Hg<sub>5</sub>S<sub>4</sub>Se (#119)
functional: DFT-PBEsol
formation energy: -0.18 eV/atom

TiGaO3 (R3c)
functional: DFT-PBE
formation energy: -2.23 eV/atom

gallium carbide Ga<sub>4</sub>C (#166)
functional: PBE+D3
remark: doubtful: it includes the strain energy of another functional's geometry
formation energy: 0.28 eV/atom

Hf-Ti compound Hf<sub>2</sub>Ti<sub>7</sub> (#38)
functional: DFT (LDA)
formation energy: 0.01 eV/atom